DFT results

compound, space group, case, theory, result
Pb2TiSnO6, "I4mm, No. 107", "neutral vacancy on the Pb sublattice, 30-atom cell, from the pure elements", MACE-MPA-0 (machine-learned potential), E_form 3.80 eV
ordered Ga0.5Al0.5N, "Pmc2_1, No. 26", "neutral vacancy on the Ga sublattice, 32-atom cell", PW91, computed widest gap in the density of states around EF 2.223 eV; computed HOMO-LUMO gap 0.365 eV